Simulation summary

formula  space group  case  functional  remark  result
Na₄TlI₅  Immm, #71  (0 1 0)-oriented surface, 6.6 Å thick layer  PBEsol+D3  -  EA 2.09 eV
ZrVAt₆  P3̄1m, #162  -  CAM-B3LYP  -  computed maximum gap around the Fermi energy 4.324 eV; computed highest occupied to lowest unoccupied eigenvalue gap 4.324 eV; maximum local spin moment 2.637 Bohr magnetons
Pd₄Si  P4/nbm, #125  (1 0 1)-oriented surface, 9.1 Å thick layer  optB86b-vdW  -  electron work function 4.98 eV
RbLiRhF₆  P312, #149  (112̄0)-oriented surface, 7.9 Å thick layer  HSE06  -  EA 6.90 eV
MgIrAgIn  F4̄3m, #216  (1 1 0)-oriented surface, 9.1 Å thick layer  PBEsol  -  specific surface energy 1.13 J/m^2
AlB₃PSb₂As  Pm, #6  -  LAK  -  DOS within ~0.4 eV of EF 0.031 states/eV per atom
Ti₃Ir  Immm, #71  neutral V_Ir, Ti-rich environment, 36 atoms per supercell  PBEsol  -  defect formation energy 1.42 eV
InGaAl₈N₁₀  P4/m, #83  -  PET-OMat-S (machine-learned potential)  -  average volume per atom 9.1 Å³ per atom
Zr4Mo4SiGe3  Pm  -  PBEsol  -  K0 185 GPa
VMoMn₂Co₁₂  Imm2, #44  -  PBEsol  doubtful: the cells may be in different spin or electronic states, so their differences needn't come from the stated change  ΔH_mix relative to VMnCo₆ (P6̄m2) and MoMnCo₆ (P6̄m2) -2.094 meV atom⁻¹
Pd₄CuIn  C2/m, #12  (0 1 0)-oriented surface, 7.6 Å thick layer  HSE06  -  electron work function 4.71 eV
Au3In4Sb2  P3m1  Zn substituting for Au (next to 7 In and 1 Sb), 1 in 12  HSE06  doubtful  energy of substitution 0.83 eV
Mg₂MoPd₉  P4/mmm, #123  neutral Pd_Mo, 48-atom cell, μi = μi(pure element)  PBEsol  -  defect formation energy 0.30 eV
cubic double perovskite strontium aluminum niobate  -  In_Nb, 1 out of 4  r2SCAN+D3(BJ)  doubtful  total spin moment ms of the cell 1.984 Bohr magnetons
TaMn  Pm3̄m, #221  (1 1 0)-oriented surface, 6.4 Å thick layer  r2SCAN+rVV10  -  specific surface energy 3.28 J/m^2
CdZn₂S₂Se  P6₃mc, #186  (101̄0)-oriented surface, 10.3 Å thick layer  PBEsol  -  specific surface energy 0.36 J/m^2